{"compound": "the reaction CH3NH* → CH3N* + H* on Si-terminated ZrSi2(021) (axes c < a < b)", "method": "optB88-vdW//rev-vdW-DF2", "remark": "not checked against measurements", "reaction energy at infinite separation of the adsorbed species [eV]": -0.15}
{"compound": "silanol-terminated SiO₂(101) in the α-cristobalite structure, αOH = 4.9 OH/nm² (single silanols only)", "system": "reaction O-GaMe2* → O-Ga(CH2)* + CH4 (hydrogen transfer between ligands; following O-H* + GaMe3 → O-GaMe2* + CH4; the grafted Ga is bonded to one O and one OH of the surface), 1.63 nm² supercell", "method": "RPBE//r2SCAN+rVV10", "remark": "not checked against measurements; other bonds change too", "E_rxn to fully separated products [eV]": -0.60, "pre-desorption reaction energy (to adsorbed products) [eV]": -0.51, "desorption energy of the volatile product [eV]": -0.09}